## indium(III) antimonide, slab cut parallel to the (110) plane, about 11 Å thick
DFT-PBEsol results
ionization potential: 4.5 eV

## Fe4Co in R-3m, (10-11) surface, 6.2 Å film
DFT-PBE results
remark: doubtful: it includes the strain energy of another functional's geometry
surface energy γ: 3.6 J m⁻²

## Mg2SnSiN4 in I-4, (100) surface, 9.5 Å film
DFT-PBE results
ionization potential: 5.3 eV

## MgS in P63mc, (10-10) surface, 6.9 Å film
HSE06@PBE results
calculated bandgap: 4.2 eV